First-principles data

ωB97M-V//r2SCAN+rVV10 with a CCSD(T) cluster correction run on amorphous SiO2 with 4.1 OH per nm², etch step (*O)3Si(OH) + HCl(g) + H2O(g) → (*O)3SiCl + H2O(g) + H2O(g) (HCl replacing OH, with H2O as the proton's relay), at a site where one Si atom starts bonded to O at 1.59, O at 1.61, O at 1.64, O at 1.65 Å, 1.45 nm² cell (remark: not checked against measurements; a proton is already shared or passed in the adsorbed state; one patch of a glass that a learned potential made; one site of one small amorphous model; the surface is metastable, as it has a lower form) finished: joint adsorption energy of both molecules prior to reaction, with negative values for bound states = -0.92 eV
HSE06-D3(BJ)//r2SCAN+rVV10 run on β-Si3N4(0001) with 6.0 × 10¹⁴ OH/cm² and 6.0 × 10¹⁴ NH/cm², etch step (*N)2(*NH)SiF + HF(g) + HF(g) → (*N)(*NH)SiF2 + *NH + HF(g) (HF breaking the Si-N back bond (to *N), with a second HF as the proton's relay), simulation box with 1.50 nm² in-plane area (remark: not checked against measurements; the surface is metastable, as it has a lower form) finished: simultaneous adsorption energy of both reactant molecules (below zero when bound) = -1.04 eV
r2SCAN+rVV10 run on Si0.5Ge0.5(100)-(2×1):H (one H per dimer atom), etch step (*Ge)(*Si)Ge(OH)2 + H2O(g) + H2O(g) → (*Ge)Ge(OH)3 + *SiH + H2O(g) (H2O breaking the Ge-Si back bond, with a second H2O as the proton's relay; once the site has reacted with 1 H2O), the Ge whose 2.40 Å bond is severed, initially bonded to O (1.79, 1.80 Å), Si (2.40 Å) and Ge (2.44 Å), simulation cell of 1.22 nm² (remark: not checked against measurements; one random arrangement of the alloy) finished: simultaneous adsorption energy of both reactant molecules (below zero when bound) = -1.07 eV, ΣE(isolated products) − ΣE(isolated reactants) = -0.02 eV, energy change on forming the adsorbed products from the separated reactants = -0.32 eV, E_des of the gaseous product = 0.30 eV